Simulation summary

When CaAgSb (#186) is calculated with r2SCAN+rVV10, the valence-band separation Ev1 − Ev2 is 0.00 eV.

When Rb2MgZr2Se6 (C2/m) is calculated with r2SCAN+rVV10, the valence-band separation Ev1 − Ev2 is 0.00 eV.

When Cs2TeSe4 (C2/m) is calculated with r2SCAN+rVV10, the valence-band separation Ev1 − Ev2 is 0.27 eV.

When LiLuTeS (P3m1) is calculated with r2SCAN+rVV10, the valence-band separation Ev1 − Ev2 is 0.00 eV.

When Lu2O2S (lutetium oxysulfide) (#164) is calculated with r2SCAN, the valence-band separation Ev1 − Ev2 is 0.00 eV.

When Na3LaBi2S6 (C2/m) is calculated with r2SCAN, the valence-band separation Ev1 − Ev2 is 0.15 eV.

We ran r2SCAN+rVV10 on CsNaP3 (#69) and found that its valence-band separation Ev1 − Ev2 is 0.89 eV.

We ran r2SCAN+rVV10 on Na2CeBr6 (#148) and found that its valence-band separation Ev1 − Ev2 is 0.03 eV.

When ZrO2 (zirconium dioxide) (#125) is calculated with r2SCAN, the valence-band separation Ev1 − Ev2 is 0.00 eV.

When Ca3GeN3 (#148) is calculated with r2SCAN, the valence-band separation Ev1 − Ev2 is 0.92 eV.

When Al2O3 (aluminum oxide) (#58) is calculated with r2SCAN, the valence-band separation Ev1 − Ev2 is 0.00 eV.

When Ba6Bi3Sb (#14) is calculated with r2SCAN+rVV10, the valence-band separation Ev1 − Ev2 is 0.00 eV.

When C14H13BrF4N2O (#2) is calculated with r2SCAN+rVV10, the valence-band separation Ev1 − Ev2 is 0.00 eV.

When Ba2In5As5 (Pnma) is calculated with r2SCAN+rVV10, the valence-band separation Ev1 − Ev2 is 0.00 eV.

When SrPbSn2Br8 (#10) is calculated with r2SCAN+rVV10, the valence-band separation Ev1 − Ev2 is 0.30 eV.

We ran r2SCAN+rVV10 on NH4(C2HO4)(C2H2O4)·2H2O (#2) and found that its valence-band separation Ev1 − Ev2 is 0.00 eV.